Calculated properties

Task: estimate the HSE result for a neutral Si vacancy in Mg2RhSi (space group P63/mmc) (32-atom cell, from the pure elements) (remark: doubtful: it includes the strain energy of another functional's geometry).
Answer: formation energy 2.68 eV

Task: estimate the GGA-PBEsol result for V_Se (q = 0) in monoclinic CsGaSe2 (space group No. 15) (32-atom supercell, elemental reference states).
Answer: formation energy 2.08 eV

Task: estimate the HSE result for a neutral Nb vacancy (site 4 of 4) in Nb2MoAlC2 (space group P3m1) (48-atom cell, from the pure elements) (remark: doubtful: it includes the strain energy of another functional's geometry).
Answer: formation energy 5.75 eV

Task: estimate the BLYP result for C_i (q = 0) in monoclinic Zr4NiS8 (space group No. 12) (26-atom supercell, elemental reference states) (remark: doubtful: it includes the strain energy of another functional's geometry).
Answer: formation energy 4.97 eV

Q: What does LDA give for Co_Cu (q = 0) (next to 3 Al, 2 Co, 2 Cu and 2 Ti) in monoclinic Ti2CoCu3Al2 (space group No. 6) (32-atom supercell, elemental reference states) (remark: doubtful: it includes the strain energy of another functional's geometry)?
A: The formation energy is -0.16 eV.

Q: What does GGA-PBEsol give for H_i (q = 0) in orthorhombic CaZn (space group No. 63) (24-atom simulation cell, Ca-rich chemical potentials)?
A: The formation energy is -0.42 eV.

Task: estimate the r²SCAN result for Cu_Zn (q = 0) (site 1 of 3) in tetragonal MgLa2Cu3Zn4 (space group No. 115) (40-atom supercell, elemental reference states).
Answer: formation energy 0.39 eV

Task: estimate the HSE result for V_Ge (q = 0) (site 2 of 4) in triclinic SnSi5C2Ge4 (space group No. 1) (24-atom supercell, elemental reference states) (remark: doubtful: it includes the strain energy of another functional's geometry).
Answer: formation energy -0.85 eV